Computed values

## gas-phase reaction AlMeCl2(py) → AlMeCl2 + pyridine, py: pyridine
a collision-limit estimate on PBE0-D3(BJ) results
remark: not checked against measurements
upper limit of log10 k∞ (k∞ in s⁻¹) at 200 °C: 2.2
upper limit of log10 k∞ (k∞ in s⁻¹) at 300 °C: 5.1
upper limit of log10 k∞ (k∞ in s⁻¹) at 400 °C: 7.0

## clean (100) surface of TiN, adsorbed product of the step MoCl5 → MoCl4* + Cl*, 0.86 nm⁻² coverage
r²SCAN on r²SCAN+rVV10 geometries results
remark: the product may have lower forms
work function after adsorption: 4.47 eV

## RhH(CO)₄ + SiH₂ → Rh(SiH₃)(CO)₄ (insertion, gas phase)
ωB97X-D3(BJ) results
S(TS) − ΣS(isolated starting reactants) at 298 K and 1 bar for step 1 of 2 on the singlet path: -135.3 J/(mol K)
zero-point part of the activation enthalpy with respect to the separated reactants in step 1 of the 2-step singlet mechanism: 6.2 kJ mol⁻¹

## Si_Ru defect at the Σ9 (221)[1-10] symmetric tilt GB in CsCl-type RuAl, solute concentration per unit boundary area: 1.25 nm⁻²
PBEsol + Landauer transport results
remark: the same calculation in r2SCAN missed its lab check on pure metals' clean boundaries; may not be converged
added area-specific resistance vs. the undoped boundary: 0.251 fΩ m²
RA: 1.07 fΩ m²
average electron reflection coefficient: 59.6 %
Landauer G/A: 0.5567 ×10¹⁵ S/m²

## aqueous cleavage of the Si-O bond of Si(OH)2-O in the ring Si(OH)2O(Si(OH)2O)2 (a cluster model of strained SiO2) by OH⁻, explicit solvation by 3 further H2O, 1 mol dm⁻³ etchant, by an associative mechanism
PBE0-D3(BJ)/SMD//B3LYP-D4 results
remark: this method missed its lab check
ΔG‡(25 °C, largest rise from reactants or any earlier minimum): 58.8 kJ mol⁻¹
base-10 logarithm of the per-bond Eyring rate in s⁻¹ at 25 °C and an etchant concentration of 1 mol L⁻¹: 2.5

## the gas-phase dissociative ionization e⁻ + MoF3Cl → MoF3 + Cl⁺ + 2 e⁻
r²SCAN-D4//ωB97X-D3(BJ) results
remark: not checked against measurements
minimum energy thermochemically required for the reaction at 0 K: 16.55 eV

## fragmentation of surface-bound SiBr₃N(CH₃)₂ into surface-bound N(CH₃)₂ and SiBr₃ on the Si-terminated (021) plane of C49-type TiSi₂ (a shortest, b longest)
harmonic transition-state theory on RPBE//rev-vdW-DF2 results
remark: only an estimate, as no saddle converged; the reactant is unbound in this method, so this means little
log10 of the forward rate coefficient in s⁻¹ at 200 °C: -3.5
log10 of the forward rate coefficient in s⁻¹ at 300 °C: -0.6
log10 of the forward rate coefficient in s⁻¹ at 400 °C: 1.4

## Ni₅P₃Sr (Cmcm), after r2SCAN structural relaxation, unit cell with a < c < b
HSE06 + Boltzmann transport with a constant relaxation time results
remark: the same calculation in r2SCAN missed its lab check on Hall coefficients for a constant mean free path; a component's sign depends on the scattering that is assumed
ordinary Hall coefficient R0 at 295 K in a weak field parallel to a (negative for electron-like carriers): 3.97 ×10⁻¹⁰ m³/C
ordinary low-field Hall coefficient RH for B ∥ b at 295 K (negative for electrons): 0.184 ×10⁻¹⁰ m³/C
low-field ordinary RH (295 K, H ∥ c): 0.159 ×10⁻¹⁰ m³/C
ordinary RH at 295 K (low-field limit, directional average, negative if electron-like): 1.44 ×10⁻¹⁰ m³/C

## α-alumina (R-3c), Feᵢ, charge +3, spin 1/2, about Ci symmetry, nucleus: Al with 6 O at 1.80 to 1.97 Å and 1 Fe at 2.27 Å, 2.27 Å from the atom with the most spin, mean of 2 alike
DD-PBE0 on HSE06 geometries results
remark: the isotropic part lacks core polarization
²⁷Al isotropic hyperfine coupling constant: -2.77 MHz
axial hyperfine coupling constant b of ²⁷Al with A∥ = a + 2b: 1.45 MHz

## gaseous HfCpH2, name: (cyclopentadienyl)dihydridohafnium
ωB97M-V//ωB97X-D3(BJ) results
E(cation, optimized) − E(cation, neutral geometry): -0.36 eV

## interstitial-type Hf defect near the interface of a monoclinic HfO₂(001) layer on non-crystalline SiO₂, depth of 1.1 Å in amorphous SiO₂ from interface 2, 5 O neighbor(s) in charge state +4, 6 O neighbor(s) in charge state -2
DFT-HSE06 results
remark: one site in one model; a metastable level; includes a wider rearrangement of the stack; the defect moves or rebonds away from this site; not converged with the cell's size; this method missed its lab check
ε(+4/+3) − E_VBM (monoclinic HfO₂): 3.93 eV
thermodynamic transition level (+4/+3) below the monoclinic HfO₂ CBM: 1.75 eV
Fermi level above the amorphous SiO₂ VBM at which charge states +4 and +3 have equal formation energy: 4.55 eV
CTL (+4/+3) depth below the a-SiO₂ CBM: 2.93 eV

## Cu₂O(100) with a bridging OH density of 5.6 nm⁻², as a model of the native oxide on Cu, reaction O-H* + Hf(MeCp)2Me(OMe) → O-Hf(MeCp)2Me* + MeOH (Hf(MeCp)2Me(OMe) = methoxo(methyl)bis(methylcyclopentadienyl)hafnium), surface cell area 1.43 nm², p = 10 Pa
transition-state theory on HSE06-D3(BJ)//r²SCAN+rVV10 results
remark: r2SCAN+rVV10 missed its lab check on sticking probabilities
Arrhenius activation energy Ea with the adsorbed state as initial state, T = 250 °C: 0.60 eV
log10 of the rate constant from the adsorbed state in s⁻¹ at 250 °C: 5.5
log10 of the back-reaction rate constant in s⁻¹ at 250 °C: 10.6
log10 of the reaction probability at 250 °C: -2.2

## gaseous HfCl2(NEt2), name: dichloro(diethylamido)hafnium
PBE0-D3(BJ)//ωB97X-D3(BJ) results
remark: not checked against measurements
ionisation energy (vertical): 6.90 eV
IP_ad (cation rearranges during geometry optimization): 6.28 eV
electron affinity (vertical): 0.64 eV
adiabatic EA: 0.70 eV
first VDE of the corresponding monoanion: 0.91 eV

## aqueous cleavage of the Si-Si bond of Si(AsH2)(SiH3)(OH)-SiH3 (a cluster model of silicon with arsenic) by HF, explicit solvation by 3 further H2O, 1 mol dm⁻³ etchant, by an associative mechanism
ωB97M-V/C-PCM//B3LYP-D4 results
remark: this method missed its lab check
free energy of the pre-reaction complex with respect to the isolated reactants at 25 °C: 21.7 kJ mol⁻¹
Gibbs energy change at 25 °C on going from the separated reactants to transition state 1 (Si-F formation accompanied by 2 H transfers): 63.7 kJ mol⁻¹
Gibbs energy of the addition intermediate at 25 °C measured from the isolated reactants: 52.5 kJ mol⁻¹
Gibbs free energy of TS2 (Si–Si cleavage with 2 H transfers) relative to the separated reactants at 25 °C: 107.6 kJ mol⁻¹
relative free energy of the product complex (PC) at 25 °C, with the sum of the isolated reactants set to zero: -89.0 kJ mol⁻¹

## rhombohedral barium titanate (R3m), Fe_Ba, Δμi = 0 for all elements, relative to the elemental phases
rev-vdW-DF2 with HSE06 band edges results
remark: not checked against measurements
E_form (EF at midgap): 5.56 eV
thermodynamically stable charge state at EF = E_VBM + Eg/2: 1 e

## Gd/Nb co-doped tetragonal ZrO₂ (P42/nmc) with 3.12% Gd and 3.12% Nb on the cation sites, fully relaxed, single Zr₃₀GdNbO₆₄ SQS
DFT (LDA) results
remark: the same calculation in r2SCAN+rVV10 missed its lab check
tr(ε^S)/3 (static, relative): 39.9
lowest principal clamped static permittivity ε^S: 21.4
ε2^S (static, ε1^S ≤ ε2^S ≤ ε3^S, principal values): 46.2
ε_max^S (static, largest principal value): 52.0